1. non-crystalline HfO2 carrying 6.7 fluorine atoms per nm² of surface, surface Hf atom (bonded to 5 O and F, and to Cl of the adsorbate; 3.4 Å below the adsorbate-free surface's top heavy atom) beside intact adsorbed SiCl4, coverage 0.84 × 10¹⁴ cm⁻²: r2SCAN ΔSCF on r2SCAN+rVV10 geometries (remark: its lab check passed, but had no case like this; one small patch, and a learned potential made the glass; the surface is metastable, as it has a lower form; its calibration, in a metal, may not carry over; at best metastable, as a reacted form is lower; less sure for a transition metal in a compound) Hf 4f7/2 core ionization energy (relative to the vacuum level of the surface with no adsorbate, calibrated using one experimental peak) 22.59 eV